First-principles data

Within r²SCAN+rVV10, AgIn24As7Se24 [P1] is found to have a bulk modulus of 33 GPa.
KCrF6 [R-3] was studied in r²SCAN+U, where its density equals 3.10 g/cm³ and its energy above competing phases equals -43 meV/atom.
Within DFT (r2SCAN), YPd2Cu2Ag [Imm2] is found to have a shear modulus of 53 GPa and a Young's modulus of 139 GPa.
Ag5Au3S4 [P1] was studied in DFT (r2SCAN), where its calculated least direct gap equals 1.32 eV.
Within r²SCAN+rVV10, the (010) surface of wurtz-stannite Ag2CdGeS4 is found to have a semilocal electron affinity of 4.53 eV and a semilocal ionisation energy of 5.67 eV.
The (211) surface of La4Zn2O [Fd-3m] was studied in r²SCAN+rVV10, where its surface energy equals 1.1 J/m².
Within DFT (r2SCAN), La2Pt3Si [Pmc21] is found to have a bulk modulus of 103 GPa.
Within a search for surface states (r²SCAN), marcasite-type ruthenium diphosphide (face: (0 1 0)) is found to have a calculated part of the gap that surface states fill of 0.38 eV, a calculated reach of filled surface states into the gap of 0.38 eV and a calculated reach of empty surface states into the gap of 0.00 eV.